Computed values

α-cristobalite-like CO2
functional: GW (G0W0@PBE)
theoretical min. direct gap: 9.807 eV